Relaxed structures from a DFT study of interstitial O in a stack of amorphous HfO2 and amorphous SiO2 between TiN(001) electrodes with 1.7 more O per nm²

They can include metastable forms and reference structures, such as a clean host or a free molecule. Learned potentials proposed many of the starting structures, and made any amorphous part.

A periodic cell (Hf35N65O123Si24Ti65), relaxed in r2SCAN:
312
Lattice="10.79 0 0 0 10.79 0 -0.2897 2.055 31.5144" pbc="T T T"
N 6.376 0.292 0.05
N 5.527 4.416 0.024
N 0.558 7.723 0.013
N 8.854 9.412 0.039
N 2.236 10.224 0.041
N 3.923 1.943 0.057
N 8.048 2.74 0.109
Ti 3.476 4.015 0.148
N 9.692 5.274 0.079
Ti 0.994 5.692 0.142
Ti 5.108 6.491 0.148
N 7.177 6.879 0.073
Ti 2.636 8.14 0.147
N 4.677 8.55 0.062
Ti 4.304 10.627 0.083
Ti 5.952 2.33 0.17
Ti 6.404 0.263 2.149
N 8.464 0.687 2.104
Ti 10.539 1.097 2.082
N 1.802 1.514 2.087
Ti 3.851 1.905 2.137
N 5.968 2.339 2.133
Ti 8.099 2.748 2.122
N 10.118 3.175 2.089
Ti 1.362 3.537 2.134
N 3.466 4.002 2.124
N 7.621 4.825 2.108
Ti 9.656 5.247 2.127
N 0.967 5.665 2.111
Ti 3.044 6.079 2.129
N 5.132 6.498 2.124
Ti 7.235 6.921 2.125
N 9.274 7.332 2.094
Ti 0.51 7.773 2.141
N 2.623 8.164 2.121
N 6.799 8.986 2.096
Ti 8.865 9.411 2.114
N 0.142 9.826 2.077
Ti 2.196 10.272 2.117
N 4.302 10.645 2.124
Ti 5.586 4.425 2.166
Ti 4.732 8.589 2.157
N 10.526 1.106 4.238
Ti 5.96 2.332 4.225
N 1.383 3.587 4.232
Ti 3.454 4.005 4.227
N 5.545 4.419 4.244
N 9.687 5.251 4.232
Ti 0.982 5.675 4.212
Ti 5.118 6.498 4.22
N 7.208 6.908 4.246
N 0.558 7.751 4.23
Ti 2.629 8.158 4.235
N 4.721 8.573 4.247
Ti 6.806 8.995 4.235
N 8.867 9.404 4.223
Ti 4.296 10.652 4.249
N 6.382 11.055 4.248
Ti 8.451 0.691 4.298
Ti 1.808 1.514 4.298
N 3.872 1.93 4.262
N 8.036 2.757 4.25
Ti 10.102 3.168 4.281
Ti 7.624 4.827 4.274
N 3.049 6.083 4.253
Ti 9.278 7.326 4.269
Ti 0.144 9.829 4.257
N 2.217 10.24 4.263
N 5.95 2.339 6.349
Ti 1.357 3.598 6.342
N 3.451 4.012 6.331
Ti 5.541 4.425 6.318
Ti 9.681 5.256 6.323
N 5.132 6.497 6.329
Ti 0.562 7.754 6.325
N 2.644 8.163 6.345
Ti 4.735 8.569 6.332
Ti 8.877 9.393 6.331
Ti 6.377 11.04 6.347
N 8.447 0.684 6.376
Ti 10.526 1.095 6.374
N 1.795 1.521 6.386
Ti 3.869 1.942 6.419
Ti 8.016 2.769 6.391
N 10.09 3.174 6.393
N 7.611 4.832 6.368
N 0.969 5.676 6.354
Ti 3.068 6.089 6.399
Ti 7.191 6.903 6.388
N 9.281 7.324 6.382
N 6.803 8.986 6.391
N 0.148 9.821 6.38
Ti 2.217 10.231 6.413
N 4.299 10.644 6.375
Ti 8.414 0.651 8.434
Ti 1.743 1.581 8.443
Ti 5.92 2.351 8.43
Ti 10.101 3.232 8.443
N 1.344 3.627 8.447
Ti 3.432 4.035 8.379
N 5.515 4.424 8.369
Ti 7.6 4.788 8.449
N 9.688 5.244 8.414
Ti 0.915 5.694 8.444
Ti 5.151 6.508 8.402
N 0.568 7.75 8.438
Ti 2.653 8.15 8.418
N 4.76 8.582 8.405
N 8.884 9.393 8.412
Ti 4.366 10.578 8.391
N 3.845 1.926 8.549
N 3.057 6.086 8.538
N 7.219 6.902 8.542
Ti 9.335 7.312 8.472
Ti 6.833 9.04 8.537
Ti 0.109 9.762 8.462
N 6.363 11.049 8.472
N 10.521 1.11 8.557
N 8.008 2.751 8.605
N 2.257 10.229 8.708
O 2.902 8.075 10.441
O 8.502 0.704 10.474
O 5.821 2.489 10.479
O 7.567 4.772 10.494
O 5.183 6.451 10.53
O 9.226 7.103 10.548
O 0.175 9.911 10.473
O 1.656 1.917 10.608
O 3.115 4.03 10.577
O 0.986 5.805 10.586
O 7.136 8.91 10.589
Hf 3.841 2.112 10.7
O 10.077 3.067 10.696
Hf 3.255 6.113 10.701
Hf 7.176 6.795 10.729
Hf 7.763 2.776 10.921
Hf 2.149 9.8 10.995
Hf 10.576 1.016 11.072
O 3.958 10.842 11.203
Hf 1.006 3.96 11.44
Hf 7.906 10.153 12.004
Hf 10.467 7.05 12.063
O 1.353 8.196 12.36
O 6.809 1.145 12.468
O 1.315 11.082 12.491
O 2.612 5.518 12.634
O 9.423 1.09 12.71
O 10.528 5.041 12.727
O 9.349 8.836 12.715
O 3.849 2.138 12.762
O 7.962 3.478 12.844
O 7.157 6.663 12.835
O 6.136 9.521 12.934
O 5.077 4.474 13.175
Hf 4.93 11.185 13.17
O 1.4 3.131 13.473
O 4.195 7.692 13.736
Hf 6.843 4.842 13.82
Hf 2.324 7.232 13.819
Hf 3.367 3.948 14.004
Hf 8.027 1.766 14.092
Hf 1.834 1.051 14.242
O 10.482 7.072 14.196
Hf 6.122 7.915 14.161
O 3.36 10.403 14.273
O 8.232 10.449 14.439
Hf 9.81 9.013 14.715
Hf -0.101 4.67 14.751
O 5.894 11.653 14.94
O 1.813 5.633 15.046
O 3.431 2.146 15.117
O 9.66 2.868 15.057
O 0.227 10.799 15.068
O 6.723 3.246 15.177
O 6.075 6.184 15.221
O 1.793 8.468 15.374
O 8.543 5.16 15.475
O 8.018 8.158 15.463
O 4.212 4.282 15.845
O 5.503 9.102 15.759
O 8.106 1.481 16.24
Hf 3.537 9.295 16.151
O 1.212 2.139 16.321
Hf 5.039 2.294 16.285
Hf 7.087 10.339 16.271
O 1.122 3.594 16.364
O 3.528 7.136 16.526
Hf 10.127 1.122 16.584
O 10.616 5.609 16.732
O 10.334 8.08 16.674
Hf 8.133 3.524 16.776
Hf 1.417 6.929 16.789
Hf 5.008 5.776 16.862
Hf 8.689 6.759 16.88
O 3.073 11.001 16.936
O 9.077 10.205 17.095
O 6.192 3.905 17.542
O 6.031 11.598 17.542
O 9.797 2.766 17.741
O 6.75 6.771 17.703
O 0.494 11.104 18.122
Hf 2.239 1.579 18.184
O 4.065 2.561 18.174
O 8.691 4.975 18.228
O 1.498 8.5 18.214
O 6.933 9.345 18.152
Hf 0.113 4.296 18.416
Hf 10.31 9.263 18.433
O 1.667 5.767 18.521
O 4.128 9.041 18.564
O 4.48 6.244 18.762
O 9.169 7.47 18.947
Hf 5.74 7.933 19.067
O 7.527 2.109 19.193
O 1.456 3.116 19.177
Hf 5.818 3.065 19.339
Hf 7.035 10.977 19.339
Hf 2.534 9.136 19.785
O 8.999 10.32 19.961
O 2.722 11.31 19.951
Hf 2.942 5.675 20.063
Hf 8.456 5.913 20.082
O 5.332 11.986 20.165
O 0.454 9.294 20.409
O 7.054 4.329 20.541
O 10.2 4.792 20.459
O 4.6 4.48 20.611
O 6.317 6.688 20.624
O 6.322 9.374 20.628
O 3.061 7.52 20.706
Si 3.95 11.679 20.951
Si 10.012 10.015 21.217
Si 5.901 5.246 21.268
O 1.75 5.085 21.543
O 4.151 10.219 21.661
Si 0.302 4.512 21.88
O 3.773 2.13 21.964
O 8.431 6.23 22.007
O -0.203 11.3 21.962
Si 5.71 9.791 22.06
O 0.361 2.946 22.259
O 9.296 9.05 22.301
O 6.526 11.116 22.534
O 5.76 5.188 22.86
Si 0.443 1.543 23.012
O 10.386 5.167 23.188
O 5.666 8.712 23.244
O 1.979 11.908 23.351
Si 3.374 1.892 23.549
O 6.558 2.782 23.502
Si 8.951 5.868 23.48
O 0.668 8.464 23.618
Si 9.839 8.626 23.784
Si 6.227 12.032 23.862
O 3.211 9.192 24.037
Si 6.422 4.306 24.067
O 4.625 11.844 24.162
O 7.899 4.929 24.301
O 9.159 7.257 24.28
O 10.491 12.199 24.44
O 3.205 3.198 24.473
Si 4.636 8.555 24.485
Si 1.779 8.886 24.724
O 4.353 6.999 24.812
O 9.561 9.785 24.867
O 7.106 11.479 25.055
O 5.429 4.271 25.353
O 1.262 10.218 25.459
Si -0.209 10.912 25.452
Si 3.882 3.927 25.775
O 1.98 7.666 25.775
O 5.156 9.195 25.879
O 2.992 5.237 26.087
Si 3.312 6.791 26.064
Si 7.172 11.585 26.68
O 10.268 11.356 26.938
O 7.881 2.214 26.967
O 3.792 3.129 27.164
O 7.883 10.213 27.159
O 5.636 11.731 27.191
O 4.021 7.376 27.407
Si 4.932 8.731 27.446
O 8.217 4.815 27.59
O 8.678 7.504 27.617
O 1.713 12.459 27.628
O 10.19 3.02 27.824
Si 8.59 3.273 27.979
Si 0.133 12.377 28.022
Si 7.919 8.889 28.121
O 6.33 8.481 28.169
O 4.171 9.9 28.293
Si 2.843 2.562 28.368
Si 8.538 6.127 28.529
Si 5.006 11.283 28.616
O 3.933 12.399 29.211
O 2.099 3.53 29.4
O 9.8 5.646 29.445
O 8.096 2.92 29.473
O 8.68 9.294 29.48
O -0.074 11.812 29.495
O 7.339 6.501 29.559
O 6.243 11.065 29.586
Ti 8.142 2.771 31.292
Ti 1.608 3.581 31.268
Ti 9.885 5.272 31.271
Ti 8.951 9.355 31.293
Ti -0.14 11.853 31.34
Ti 7.283 6.848 31.367
Ti 6.498 11.065 31.447
N 10.266 3.189 31.51
N 1.126 5.643 31.508
N 2.761 8.135 31.495

A periodic cell (Hf35N65O123Si24Ti65), relaxed in r2SCAN:
312
Lattice="10.79 0 0 0 10.79 0 -0.2897 2.055 31.5144" pbc="T T T"
N 3.97 1.944 0.049
N 5.574 4.416 0.024
N 0.602 7.723 0.004
N 8.898 9.406 0.036
N 2.282 10.221 0.032
N 6.423 0.294 0.051
N 8.096 2.74 0.108
Ti 3.527 4.012 0.142
N 9.738 5.277 0.07
Ti 1.041 5.694 0.136
Ti 5.156 6.49 0.141
N 7.225 6.88 0.073
Ti 2.689 8.142 0.139
N 4.723 8.551 0.062
Ti 4.345 10.632 0.071
Ti 6.003 2.332 0.165
Ti 6.46 0.262 2.146
N 8.518 0.685 2.1
Ti 10.589 1.098 2.069
N 1.852 1.516 2.082
Ti 3.9 1.907 2.132
N 6.021 2.338 2.128
Ti 8.156 2.751 2.126
N 10.17 3.176 2.092
Ti 1.412 3.539 2.126
N 3.518 4.001 2.122
N 7.674 4.824 2.107
Ti 9.712 5.25 2.117
N 1.018 5.665 2.109
Ti 3.093 6.074 2.13
N 5.185 6.497 2.118
Ti 7.294 6.92 2.131
N 9.327 7.33 2.095
Ti 0.555 7.765 2.132
N 2.675 8.162 2.11
Ti 4.788 8.589 2.148
N 6.852 8.985 2.089
Ti 8.918 9.409 2.108
N 0.192 9.825 2.072
Ti 2.245 10.272 2.117
N 4.353 10.645 2.116
Ti 5.638 4.423 2.159
N 10.585 1.105 4.236
Ti 6.023 2.333 4.225
N 8.098 2.754 4.246
N 1.442 3.588 4.237
Ti 3.515 4.005 4.226
N 5.605 4.416 4.241
N 9.747 5.248 4.237
Ti 1.036 5.674 4.203
N 3.107 6.082 4.24
Ti 5.18 6.494 4.226
N 7.269 6.905 4.245
N 0.616 7.748 4.225
Ti 2.689 8.156 4.228
N 4.782 8.569 4.238
Ti 6.865 8.992 4.222
N 8.924 9.399 4.225
Ti 0.201 9.823 4.248
N 2.275 10.24 4.244
Ti 4.356 10.65 4.241
N 6.442 11.052 4.241
Ti 8.514 0.69 4.296
Ti 1.861 1.515 4.291
N 3.931 1.93 4.252
Ti 10.162 3.168 4.287
Ti 7.687 4.82 4.272
Ti 9.337 7.321 4.278
N 6.018 2.334 6.344
N 3.517 4.016 6.341
Ti 5.607 4.427 6.32
Ti 9.753 5.252 6.343
N 5.198 6.493 6.337
Ti 0.616 7.746 6.321
N 2.709 8.161 6.333
Ti 4.815 8.559 6.322
Ti 8.929 9.381 6.339
Ti 6.45 11.026 6.334
N 8.516 0.676 6.378
Ti 10.595 1.089 6.383
N 1.859 1.523 6.383
Ti 3.927 1.95 6.401
Ti 8.09 2.76 6.372
N 10.159 3.17 6.404
Ti 1.424 3.602 6.354
N 7.681 4.826 6.383
N 1.037 5.676 6.359
Ti 3.126 6.082 6.359
Ti 7.272 6.903 6.368
N 9.346 7.316 6.394
N 6.87 8.975 6.397
N 0.211 9.815 6.377
Ti 2.28 10.237 6.368
N 4.363 10.642 6.358
Ti 1.825 1.562 8.443
Ti 6.005 2.344 8.425
Ti 3.498 4.087 8.414
N 5.587 4.415 8.362
N 9.768 5.237 8.428
Ti 5.209 6.498 8.42
N 0.638 7.75 8.427
Ti 2.72 8.151 8.411
N 4.833 8.583 8.387
N 8.947 9.375 8.421
Ti 4.413 10.572 8.353
N 6.425 11.024 8.45
Ti 8.484 0.627 8.452
N 3.923 1.935 8.53
Ti 10.167 3.23 8.474
N 1.42 3.64 8.462
Ti 7.668 4.77 8.485
Ti 1.029 5.716 8.482
N 3.139 6.103 8.521
Ti 9.394 7.298 8.507
Ti 0.216 9.758 8.463
N 10.595 1.091 8.562
N 8.083 2.733 8.582
N 7.282 6.887 8.556
Ti 6.891 9.022 8.625
N 2.329 10.239 8.575
O 2.976 8.107 10.349
O 5.936 2.417 10.408
O 5.281 6.399 10.446
O 7.637 4.721 10.496
O 0.34 9.872 10.463
O 8.519 11.422 10.453
O 1.749 1.936 10.595
O 3.258 4.109 10.554
O 1.145 5.869 10.569
O 9.28 7.081 10.55
O 7.124 8.854 10.626
Hf 3.917 2.12 10.7
O 10.135 3.028 10.668
Hf 7.253 6.734 10.847
Hf 7.845 2.669 10.984
Hf 10.62 0.989 11.056
Hf 3.407 6.271 11.055
Hf 2.202 9.711 11.242
O 3.92 10.883 11.332
Hf 1.137 3.988 11.404
Hf 10.588 7.068 12.066
Hf 7.845 10.092 12.144
O 1.54 8.12 12.393
O 6.791 1.073 12.52
O 1.249 11.093 12.5
O 9.378 1.062 12.62
O 4.279 2.366 12.627
O 10.556 5.058 12.626
O 2.523 5.321 12.663
O 9.35 8.725 12.742
O 7.974 3.4 12.868
O 7.048 6.64 12.884
O 4.075 7.379 12.862
O 6.028 9.454 13.103
Hf 4.87 11.247 13.325
O 1.444 3.02 13.373
O 5.119 4.747 13.358
Hf 3.467 3.841 13.922
Hf 6.99 4.776 13.954
Hf 2.355 7.073 14.034
Hf 5.665 7.678 14.115
Hf 8.104 1.729 14.161
O 0.026 7.177 14.16
Hf 1.683 0.993 14.315
O 3.213 10.205 14.28
O 8.244 10.399 14.337
Hf -0.124 4.389 14.599
O 3.509 1.855 14.753
Hf 9.747 8.845 14.794
O 9.927 2.534 14.873
O 8.815 5.298 14.981
O 1.768 5.368 15.004
O 0.229 10.498 15.045
O 5.926 11.634 15.023
O 6.992 3.242 15.385
O 4.055 7.048 15.43
O 7.837 8.187 15.423
O 6.371 6.045 15.468
O 1.885 8.153 15.726
O 5.392 9.118 15.715
O 4.208 3.984 15.809
Hf 7.105 10.193 16.137
O 8.245 1.24 16.203
O 1.283 1.887 16.274
Hf 3.498 9.316 16.252
Hf 4.733 2.053 16.402
O -0.029 4.798 16.637
Hf 8.194 6.461 16.566
Hf 10.254 11.738 16.575
O 9.986 7.513 16.727
Hf 4.767 5.66 16.896
Hf 1.142 6.484 16.863
O 9.191 9.915 16.891
O 3.432 11.216 16.913
Hf 7.724 2.891 17.367
O 2.739 5.5 17.511
O 6.246 11.918 17.531
O 5.914 3.951 17.74
O 6.576 6.804 17.784
O 9.664 2.464 17.86
O 8.48 4.865 18.112
O 1.222 8.328 18.135
O 6.779 9.516 18.111
O 0.534 10.919 18.148
Hf 2.05 1.554 18.152
O 3.867 2.551 18.278
Hf 10.055 8.897 18.409
O 3.899 8.994 18.351
Hf 10.535 4.169 18.567
O 0.687 5.956 18.843
O 4.413 6.408 18.764
O 1.375 3.189 19.049
Hf 5.602 7.987 19.061
O 8.816 7.529 19.198
O 7.349 2.285 19.339
Hf 6.959 11.043 19.387
Hf 5.43 3.13 19.49
Hf 2.218 9.101 19.623
Hf 2.572 5.676 19.681
O 8.87 10.425 19.934
O 2.601 11.231 19.948
Hf 8.176 5.88 20.084
O 5.187 11.929 20.119
O 0.242 9.216 20.361
O 9.804 4.593 20.546
O 2.762 7.496 20.485
O 6.704 4.419 20.599
O 4.261 4.596 20.559
O 6.236 9.439 20.612
O 6.035 6.807 20.714
Si 3.82 11.602 20.942
Si 9.893 10.058 21.168
O 1.5 5.086 21.323
Si 5.539 5.366 21.271
O 4.091 10.215 21.733
Si 0.114 4.507 21.838
O 3.697 2.115 21.909
O 10.584 11.316 21.876
O 8.268 6.325 21.965
Si 5.657 9.82 22.072
O 0.288 2.968 22.308
O 9.181 9.164 22.317
O 6.483 11.155 22.516
O 5.473 5.204 22.865
Si 0.386 1.536 22.985
O 10.23 5.201 23.146
O 5.643 8.751 23.271
O 1.925 11.913 23.338
Si 8.809 5.933 23.418
Si 3.313 1.913 23.512
O 6.464 2.833 23.451
O 0.585 8.489 23.599
Si 9.753 8.666 23.763
Si 6.17 12.082 23.834
Si 6.272 4.357 24.009
O 3.157 9.179 24.033
O 4.571 11.882 24.14
O 7.726 5.021 24.229
O 9.054 7.302 24.24
O 3.135 3.217 24.446
O 10.427 12.158 24.407
Si 4.591 8.574 24.49
Si 1.714 8.877 24.7
O 4.323 7.017 24.836
O 9.501 9.777 24.905
O 7.057 11.543 25.034
O 5.356 4.274 25.35
Si 10.54 10.901 25.446
O 1.22 10.209 25.454
Si 3.813 3.934 25.756
O 1.917 7.654 25.752
O 5.099 9.226 25.887
O 2.939 5.248 26.1
Si 3.259 6.804 26.064
Si 7.148 11.606 26.657
O 10.252 11.361 26.937
O 7.881 2.216 26.974
O 3.75 3.123 27.142
O 7.846 10.223 27.136
O 5.623 11.752 27.195
O 3.958 7.405 27.413
Si 4.897 8.741 27.445
O 8.233 4.819 27.589
O 8.67 7.513 27.601
O 1.716 12.429 27.655
O 10.203 3.019 27.823
Si 8.603 3.276 27.97
Si 0.131 12.367 28.018
O 6.309 8.471 28.148
Si 7.896 8.895 28.091
O 4.172 9.913 28.325
Si 2.842 2.555 28.367
Si 8.553 6.138 28.514
Si 5.016 11.295 28.621
O 3.952 12.419 29.221
O 2.107 3.53 29.402
O 9.825 5.662 29.429
O 8.126 2.929 29.474
O 8.671 9.299 29.453
O -0.077 11.809 29.497
O 7.366 6.506 29.561
O 6.263 11.075 29.584
Ti 9.93 5.281 31.245
Ti 8.19 2.776 31.285
Ti 1.645 3.584 31.263
Ti 8.984 9.356 31.254
Ti -0.094 11.842 31.334
Ti 7.329 6.849 31.368
Ti 6.543 11.066 31.436
N 10.312 3.195 31.509
N 1.17 5.645 31.498
N 2.811 8.136 31.494

A periodic cell (Hf35N65O123Si24Ti65), relaxed in r2SCAN:
312
Lattice="10.79 0 0 0 10.79 0 -0.2897 2.055 31.5144" pbc="T T T"
N 3.983 1.982 0.041
N 5.588 4.454 0.024
N 0.614 7.756 0.009
N 8.906 9.437 0.038
N 2.294 10.252 0.029
N 6.437 0.329 0.05
N 8.111 2.777 0.108
Ti 3.54 4.048 0.14
N 9.751 5.312 0.069
Ti 1.055 5.731 0.137
Ti 5.169 6.527 0.145
N 7.24 6.915 0.078
Ti 2.703 8.179 0.139
N 4.736 8.585 0.068
Ti 4.356 10.668 0.075
Ti 6.016 2.369 0.163
Ti 6.476 0.303 2.147
N 8.533 0.724 2.1
Ti 10.601 1.139 2.068
N 1.867 1.556 2.073
Ti 3.917 1.952 2.127
N 6.036 2.378 2.127
Ti 8.171 2.791 2.127
N 10.184 3.216 2.092
Ti 1.426 3.58 2.127
N 3.533 4.041 2.121
N 7.689 4.863 2.11
Ti 9.726 5.29 2.119
N 1.033 5.704 2.111
Ti 3.11 6.111 2.128
N 5.2 6.536 2.123
Ti 7.308 6.957 2.131
N 9.341 7.367 2.098
Ti 0.567 7.799 2.134
N 2.69 8.199 2.105
N 6.866 9.023 2.091
Ti 8.931 9.444 2.113
N 0.205 9.863 2.068
Ti 2.257 10.312 2.121
N 4.369 10.686 2.11
Ti 5.653 4.464 2.16
Ti 4.807 8.625 2.151
N 6.459 0.305 4.24
N 10.601 1.147 4.233
N 3.95 1.975 4.245
Ti 6.042 2.378 4.227
N 8.116 2.796 4.249
N 1.459 3.633 4.235
Ti 3.533 4.051 4.225
N 5.621 4.46 4.245
N 9.763 5.29 4.239
Ti 1.052 5.718 4.205
N 3.124 6.127 4.245
Ti 5.196 6.537 4.227
N 0.633 7.79 4.224
Ti 2.708 8.196 4.224
N 4.799 8.612 4.237
Ti 6.883 9.031 4.225
N 8.942 9.44 4.231
Ti 0.215 9.862 4.228
N 2.292 10.282 4.226
Ti 4.376 10.696 4.224
Ti 8.533 0.732 4.298
Ti 1.877 1.562 4.272
Ti 10.177 3.212 4.289
Ti 7.704 4.864 4.278
N 7.285 6.947 4.251
Ti 9.353 7.361 4.285
N 6.04 2.382 6.343
Ti 1.446 3.651 6.346
N 3.536 4.067 6.339
Ti 5.622 4.478 6.326
Ti 9.774 5.298 6.348
N 5.215 6.541 6.343
Ti 0.635 7.798 6.319
N 2.728 8.212 6.33
Ti 4.833 8.606 6.318
Ti 8.95 9.423 6.345
Ti 2.298 10.292 6.324
Ti 6.475 11.071 6.332
N 8.537 0.719 6.375
Ti 10.614 1.127 6.384
N 1.879 1.573 6.366
Ti 3.951 2.004 6.396
Ti 8.11 2.805 6.378
N 10.18 3.215 6.405
N 7.7 4.871 6.388
N 1.055 5.725 6.36
Ti 3.144 6.131 6.371
Ti 7.287 6.947 6.384
N 9.364 7.36 6.402
N 6.89 9.02 6.402
N 0.234 9.86 6.38
N 4.386 10.693 6.354
Ti 8.506 0.666 8.443
Ti 1.861 1.595 8.423
Ti 6.036 2.388 8.421
N 1.441 3.688 8.446
Ti 3.513 4.145 8.418
N 5.604 4.468 8.369
N 9.788 5.279 8.433
Ti 5.215 6.547 8.434
N 0.662 7.796 8.434
Ti 2.737 8.238 8.42
N 4.856 8.639 8.379
N 8.98 9.418 8.428
N 2.342 10.307 8.405
Ti 4.423 10.63 8.362
N 6.446 11.073 8.446
N 3.948 1.99 8.505
Ti 10.195 3.281 8.47
Ti 7.689 4.814 8.485
Ti 1.047 5.764 8.472
Ti 9.414 7.345 8.514
Ti 0.273 9.795 8.506
N 10.623 1.125 8.572
N 8.112 2.779 8.595
N 3.149 6.175 8.558
N 7.295 6.929 8.579
Ti 6.895 9.069 8.617
O 3.01 8.313 10.322
O 5.974 2.474 10.414
O 8.53 11.457 10.436
O 3.268 4.164 10.544
O 7.655 4.76 10.524
O 5.258 6.466 10.473
O 0.552 9.911 10.475
O 1.788 1.995 10.58
O 1.151 5.867 10.589
O 9.294 7.098 10.563
O 7.15 8.892 10.629
Hf 3.958 2.17 10.653
O 10.185 3.073 10.685
Hf 7.253 6.77 10.832
Hf 10.637 1 10.968
Hf 7.878 2.719 10.994
Hf 3.343 6.432 11.013
O 4.02 10.937 11.168
Hf 1.218 3.98 11.407
Hf 2.35 9.767 11.614
Hf 10.624 7.046 12.061
Hf 7.885 10.117 12.132
O 1.656 7.924 12.3
O 6.82 1.114 12.529
O 1.12 11.238 12.471
O 9.369 1.016 12.591
O 4.261 2.364 12.611
O 10.662 5.075 12.714
O 2.691 5.317 12.698
O 9.381 8.714 12.739
O 4.106 7.519 12.8
O 8.142 3.427 12.904
O 7.092 6.673 12.931
O 6.069 9.472 13.112
Hf 4.89 11.259 13.291
O 1.534 3.047 13.435
O 5.392 4.563 13.449
O 3.077 10.232 13.596
Hf 3.632 3.833 13.905
Hf 7.23 4.826 14.021
Hf 2.424 7.008 14.034
Hf 8.165 1.704 14.145
O 0.194 7.31 14.144
Hf 5.652 7.673 14.064
Hf 1.695 1.001 14.267
O 8.268 10.356 14.343
Hf 0.001 4.296 14.642
O 3.57 1.673 14.735
Hf 9.796 8.827 14.778
O 10.065 2.403 14.889
O 0.325 10.412 15.043
O 5.968 11.621 15.029
O 1.791 5.345 15.085
O 9.034 5.37 15.111
O 4.195 6.465 15.075
O 7.243 3.264 15.4
O 7.904 8.164 15.561
O 6.577 6.013 15.671
O 5.249 9.099 15.665
O 2.243 7.986 15.831
O 4.202 3.8 15.852
Hf 7.099 10.127 16.094
O 8.288 1.149 16.2
O 1.368 1.807 16.356
Hf 4.676 1.852 16.443
Hf 10.308 11.651 16.551
O 0.179 4.631 16.704
Hf 8.342 6.492 16.726
O 10.29 7.476 16.701
Hf 4.889 5.518 16.785
Hf 1.359 6.333 16.946
Hf 3.601 9.027 16.877
O 9.275 9.838 16.892
O 3.425 11.046 16.996
Hf 7.758 2.783 17.345
O 6.278 11.799 17.543
O 4.58 7.391 17.565
O 5.938 3.807 17.721
O 3.005 5.475 17.829
O 9.701 2.31 17.909
O 8.579 4.701 18.029
O 6.832 9.412 18.109
Hf 2.056 1.45 18.245
O 1.605 8.344 18.222
O 0.546 10.815 18.16
O 3.88 2.403 18.323
O 6.757 6.422 18.308
Hf 10.308 8.85 18.317
Hf 10.538 4.016 18.552
O 0.663 5.87 18.864
O 8.978 7.405 18.932
O 4.044 9.268 18.974
Hf 5.708 8.006 19.102
O 1.448 3.174 19.16
O 7.368 2.213 19.377
Hf 7.008 10.977 19.405
Hf 5.457 3.03 19.479
Hf 2.344 5.338 19.876
Hf 8.15 5.812 19.883
O 8.918 10.362 19.908
Hf 2.328 8.93 19.983
O 2.52 11.208 20.09
O 5.209 11.845 20.154
O 4.204 4.509 20.39
O 0.258 9.057 20.381
O 6.615 4.485 20.546
O 9.703 4.48 20.489
O 2.778 7.153 20.53
O 5.528 6.848 20.745
O 6.372 9.399 20.688
Si 3.83 11.535 20.97
Si 9.909 9.963 21.14
Si 5.379 5.339 21.222
O 1.308 4.925 21.503
O 4.1 10.109 21.724
O 8.102 6.395 21.769
O -0.128 11.182 21.847
Si -0.137 4.37 21.87
O 3.733 2.048 21.952
Si 5.678 9.755 22.105
O 0.017 2.845 22.337
O 9.156 9.143 22.312
O 6.427 11.119 22.574
O 5.213 5.06 22.79
Si 0.318 12.223 22.99
O 9.933 5.13 23.088
Si 8.569 5.98 23.257
O 5.628 8.693 23.309
O 1.876 11.92 23.337
Si 3.276 1.885 23.541
O 6.377 2.799 23.457
O 0.526 8.394 23.617
Si 9.694 8.619 23.761
Si 6.105 12.052 23.879
Si 6.093 4.326 23.953
O 3.102 9.087 23.998
O 7.476 5.12 24.085
O 8.896 7.288 24.138
O 4.509 11.845 24.206
O 10.347 12.034 24.396
O 3.062 3.193 24.461
Si 4.546 8.524 24.504
Si 1.669 8.806 24.704
O 4.291 6.971 24.874
O 9.464 9.677 24.953
O 7.029 11.545 25.061
O 5.264 4.257 25.339
O 1.189 10.154 25.434
Si 10.497 10.819 25.473
Si 3.736 3.906 25.777
O 1.884 7.616 25.782
O 5.013 9.213 25.895
O 2.875 5.222 26.14
Si 3.227 6.771 26.108
Si 7.122 11.611 26.684
O 7.851 2.223 26.994
O 10.245 11.316 26.954
O 7.827 10.23 27.146
O 3.719 3.092 27.153
O 5.591 11.739 27.208
O 3.929 7.387 27.447
Si 4.865 8.73 27.464
O 8.241 4.83 27.585
O 8.666 7.524 27.592
O 1.7 12.402 27.669
O 10.193 2.999 27.789
Si 8.6 3.285 27.971
Si 0.113 12.349 28.023
O 6.295 8.466 28.13
Si 7.883 8.897 28.095
Si 2.816 2.536 28.389
O 4.158 9.901 28.358
Si 8.558 6.15 28.513
Si 5.001 11.287 28.644
O 3.936 12.412 29.239
O 2.092 3.532 29.405
O 9.835 5.684 29.423
O 8.14 2.955 29.48
O 8.662 9.309 29.451
O -0.098 11.822 29.509
O 7.374 6.528 29.559
O 6.263 11.086 29.587
Ti 9.943 5.317 31.244
Ti 8.204 2.812 31.295
Ti 1.652 3.615 31.277
Ti 8.99 9.387 31.252
Ti 7.344 6.881 31.37
Ti 6.559 11.104 31.444
Ti -0.085 11.871 31.35
N 10.322 3.232 31.511
N 1.183 5.683 31.495
N 2.825 8.173 31.492
